{"compound": "antarcticite (CaH₁₂O₆Cl₂)", "measured": "a = 7.876, c = 3.955 Å (antarcticite)", "method": "PBEsol", "lattice constant a [Å]": 7.756, "lattice constant c [Å]": 3.901}
{"compound": "CaPS3", "system": "sheet", "method": "PBEsol+D3(BJ)", "ionization energy [eV]": 6.8}
{"compound": "(101̄1) CoNi surface", "space_group": "P3̄m1", "system": "d_slab = 6.2 Å", "method": "PBEsol", "work function [eV]": 4.7}
{"compound": "La3Cu2BiO8", "space_group": "P4mm", "system": "Co substituting for Cu (site 1 of 2), 1 in 4", "method": "PBEsol", "remark": "doubtful", "spin polarisation near the Fermi level [%]": -55.09, "net spin moment of the cell [μB]": 2.599}
{"compound": "(100) NbPt₆Ni₂ surface", "space_group": "C2/m", "system": "d_slab = 16.5 Å", "method": "r2SCAN", "density of states within about 0.2 eV of the Fermi level [states/eV per atom]": 0.882}
{"compound": "Ba₃Ti₂SnO₉", "space_group": "P3̄m1", "system": "neutral O interstitial, 30-atom supercell, referenced to the pure elements", "method": "PBEsol", "formation energy [eV]": 1.8}
{"compound": "ordered Ga₀.₂Al₀.₈As₀.₂Sb₀.₈", "space_group": "R3m", "method": "PET-OMat-S (machine-learned potential)", "bulk modulus [GPa]": 49}
{"compound": "Ni₃PtS₄", "space_group": "Fmmm", "method": "PET-OMat-S (machine-learned potential)", "bulk modulus [GPa]": 107}